r2SCAN gives a (110)-oriented surface of tetragonal Ag₄SnSb (P4/mmm, no. 123) (7.8 Å film) a work function φ of 4.48 eV.
When SnS2 (CdI2 type, P-3m1) is measured, the band gap is 2.21 eV (indirect, optical absorption). revTPSS gives rhombohedral SnS₂ (R-3m, no. 166) a calculated widest gap in the density of states around EF of 1.499 eV and a calculated HOMO-LUMO gap of 1.499 eV.
rVV10 predicts that an isolated sheet of trigonal LaH₂I (P-3m1, no. 164) (2 layers) has a calculated direct band gap of 2.628 eV.
rMS-RPBEl predicts that the (100) surface of GdCrO3 (Pnma) (11.0 Å film) (remark: not the ground state; doubtful: it includes the strain energy of another functional's geometry) has a surface energy σ of 1.27 J m-2.